| formula | case | method | remark | energy difference between final and initial states, E_f − E_i [eV] |
|---|---|---|---|---|
| SiO2 on Si0.75Ge0.25(001) coherently strained to Si | Si dangling bond (backed by two Si and one Ge, a model of the Pb1 centre) near the interface, 1.0 Å into the Si0.75Ge0.25 from interface 1, total charge 0, reaction: Si-F + H2O → Si-OH + HF | HSE | one path at one site in one model; not checked against measurements | 0.35 |
| unsaturated bond on a Ge atom bonded to three other Ge atoms, close to the interface of Al2O3 on Ge(001) | 0.7 Å into the Ge from interface 1, the upper (001) face of Ge against Al2O3, total charge 0, reaction: Ge-H + H2O → Ge-OH + H2 | r²SCAN+rVV10 | one path at one site in one model; an end point may not be fully relaxed; the path dips below its start; not checked against measurements | 0.15 |
| C3≡Si• dangling bond near the Al2O3/4H-SiC(0001) interface | 0.8 Å into the 4H-SiC from interface 1, the Si face, (0001), of 4H-SiC against Al2O3, total charge 0, reaction: Si• + HCl → Si-Cl + H | RPBE | one path at one site in one model; the start was held apart, and is no minimum; the path dips below its end; not checked against measurements | -0.60 |
| Si dangling bond back-bonded to three O atoms near the SiO2/Si(110) interface | 4.3 Å into the amorphous SiO2 from interface 2, total charge 0, reaction: Si• + H2O → Si-OH + H | HSE | one path at one site in one model; an end point may not be fully relaxed; the path dips below its start; not checked against measurements | -0.43 |
| unsaturated bond on a Si atom bonded to three other Si atoms, close to the interface of HfO2 on Si(001) | 0.7 Å into the Si from interface 2, the lower (001) face of Si against HfO2, total charge 0, reaction: Si• + H2S → Si-SH + H | LC-ωPBE | one path at one site in one model; the released atom ends up bonded, not free; the reactants have a lower arrangement; not checked against measurements | -0.63 |
| As DB (neighbors: 2 Ga, 1 Al) near the Al2O3/GaAs(001) interface (As-terminated GaAs) | 1.0 Å into the GaAs from interface 2, the lower As-terminated (001) face of GaAs against Al2O3, total charge -1, reaction: As-H + H in a bond of the channel → bare As + H2 | HSE | one path at one site in one model; the bonds that change differ from those named; not checked against measurements | -0.04 |
| As DB (AsGaIn back-bonded) near Al2O3/In0.5Ga0.5As(001) with As termination | 1.4 Å into the In0.5Ga0.5As from interface 2, the lower As-terminated (001) face of In0.5Ga0.5As against Al2O3, total charge 0, reaction: among the atoms of As-H + HF, a step that breaks As-H, As-H and Al-F and forms As-F and H-H | HISS | one path at one site in one model; an end point may not be fully relaxed; the path dips below its end; not checked against measurements | 2.39 |
| regular Hf-O bond near the interface of HfO2/nitrided SiO2 on Si(001) | 1.1 Å into the amorphous SiO2 from interface 2, the first interface of SiO2 with HfO2, total charge 0, reaction: Hf-O + HF → Hf-F + H-O | r²SCAN | one path at one site in one model; may include a change elsewhere in the stack; the end is hardly a minimum; not checked against measurements | 1.70 |
| Si dangling orbital (•Si≡Ge2Si) in the near-interface region of HfO2/SiO2 on (001)-oriented Si0.75Ge0.25 strained to the Si lattice | 0.6 Å into the Si0.75Ge0.25 from interface 4, the lower (001) face of Si0.75Ge0.25 against SiO2, total charge 0, reaction: Si-F → bare Si + F in a nearby bond | RPBE | one path at one site in one model; not checked against measurements | 1.57 |
| gallium dangling bond back-bonded to three nitrogen atoms near the interface of SiO2 on polar Al0.25Ga0.75N faces | 0.6 Å into the Al0.25Ga0.75N from interface 1, the metal face, (0001), of Al0.25Ga0.75N against SiO2, total charge 0, reaction: among the atoms of Ga• + NH3, a step that breaks Ga-N and N-H and forms Al-N and Ga-H | HISS | one path at one site in one model; the molecule starts bonded to another atom; an end point may not be fully relaxed; the path dips below its start; not checked against measurements | 0.85 |
| Ge dangling bond with mixed back-bonding (two Si, one Ge) near SiO2-covered relaxed Si0.25Ge0.75(001) | 1.4 Å into the Si0.25Ge0.75 from interface 1, total charge 0, reaction: Ge• + NH3 → Ge-NH2 + H | LC-ωPBE | one path at one site in one model; the bonds that change differ from those named; the released atom ends up bonded, not free; an end point may not be fully relaxed; the path dips below its start; the products have a lower arrangement; not checked against measurements | 0.38 |
| gallium dangling bond back-bonded to three nitrogen atoms near the interface of SiO2 on polar GaN faces | 0.7 Å into the GaN from interface 1, the Ga face, (0001), of GaN against SiO2, total charge 0, reaction: among the atoms of Ga-H + HF, a step that breaks Ga-O and F-H and forms Ga-F and H-H | r²SCAN | one path at one site in one model; the H2 is bound to the site; an end point may not be fully relaxed; the path dips below its end; not checked against measurements | -0.66 |
| an O vacancy near the interface of amorphous La2O3 on amorphous SiO2 | 2.4 Å into the amorphous La2O3 from interface 1, total charge 0, reaction: the O vacancy + H2 → 2 H on its cations | HSE | one path at one site in one model; the start was held apart, and is no minimum; a lower spin state wasn't relaxed; not checked against measurements | -1.74 |
| N dangling bond bonded to three Ga in the Al2SiO5/GaN(0001) interfacial region | 1.1 Å into the GaN from interface 2, the N face, (000-1), of GaN against Al2SiO5, total charge +1, reaction: among the atoms of N-H + H on an anion, a step that breaks N-H and O-H and forms N-H and O-H | HSE | one path at one site in one model; the reactants have a lower arrangement; not checked against measurements | 0.00 |
| interfacial-region C adatom dangling bond, hollow site, 3 × Si back bonds, SiO2 on polar 4H-SiC, model 3 | 0.5 Å into the amorphous SiO2 from interface 1, the Si face, (0001), of 4H-SiC against SiO2, total charge 0, reaction: C• + H2 → C-H + H | RPBE | one path at one site in one model; the reactants have a lower arrangement; the products have a lower arrangement; the same calculation in HSE06 missed its lab check | -0.27 |
| a regular Si-N bond near the interface of Si3N4 on Si(001) | 1.7 Å into the amorphous Si3N4 from interface 2, total charge 0, reaction: among the atoms of Si-N + H2, a step that breaks H-H and forms Si-H and N-H | RPBE | one path at one site in one model; not checked against measurements | 1.09 |
| SiO2 on Si0.5Ge0.5(001) coherently strained to Si | Si dangling bond (backed by two Si and one Ge, a model of the Pb1 centre) near the interface, 1.0 Å into the Si0.5Ge0.5 from interface 1, total charge 0, reaction: Si• + HF → Si-F + H | r²SCAN+rVV10 | one path at one site in one model; the released atom ends up bonded, not free; not checked against measurements | 0.18 |